rVV10 gives a freestanding sheet of Zr2TiTe6 (space group C2/m) (1L nanosheet) a density of states within about 0.2 eV of the Fermi level of 0.366 states/eV per atom.
PBEsol predicts that Mg2Pt3Al(010) surface (space group Cmmm) (6.2 Å thin film) (remark: doubtful) has a density of states within about 0.2 eV of the Fermi level of 0.344 states/eV per atom.
r²SCAN predicts that a (11-20) thin film of TaNi2P2 (about 15 Å thick, orientation given in the ordered crystal's axes, with cobalt in place of the outermost nickel) has a density of states within about 0.2 eV of the Fermi level of 0.457 states/eV per atom, a spin polarisation near the Fermi level of -7.48 % and a largest spin moment on one atom of 1.421 μB.
r²SCAN+SOC predicts that MgIrP(100) surface (space group Pnma) (12.7 Å thin film) (remark: doubtful) has a density of states within about 0.2 eV of the Fermi level of 0.336 states/eV per atom.
LDA gives Mo3Cr(110) surface (space group P4/mmm) (6.5 Å thin film) (remark: doubtful) a density of states within about 0.2 eV of the Fermi level of 0.960 states/eV per atom.
LDA gives the (001) surface of Pt6Pd5Ga (space group Immm) (5.8 Å film) a density of states within about 0.2 eV of the Fermi level of 1.418 states/eV per atom.
HSE06 gives the (100) surface of Zr4Ag3 (space group I4/mmm) (6.7 Å film) a density of states within about 0.2 eV of the Fermi level of 0.657 states/eV per atom.
optB86b-vdW gives a freestanding sheet of Bi3S4 (space group R-3m) (2L) a density of states within about 0.2 eV of the Fermi level of 0.319 states/eV per atom.
PBEsol predicts that AgAl(100) surface (space group P4/mmm) (10.0 Å thin film) (remark: doubtful) has a density of states within about 0.2 eV of the Fermi level of 0.369 states/eV per atom.
r²SCAN gives the (10-10) surface of La2Pd6Al (space group P-3m1) (14.9 Å film) a density of states within about 0.2 eV of the Fermi level of 0.376 states/eV per atom.
PBEsol predicts that TaTi2SiC4(11-20) surface (space group P3m1) (8.2 Å thin film) has a density of states within about 0.2 eV of the Fermi level of 0.241 states/eV per atom.
LDA predicts that Mo2CSi(11-20) surface (space group P-6m2) (8.9 Å thin film) has a density of states within about 0.2 eV of the Fermi level of 0.539 states/eV per atom.